First-principles data

crystal & space group & method & result \\
\hline
K3Cu3As2S6 & R32 & HSE & calculated energy band gap 2.96 eV \\
Co9Ti3Si16B2O50 & #1 & r2SCAN+U+rVV10 & elastic shear modulus 17 GPa; Young's modulus E 44 GPa \\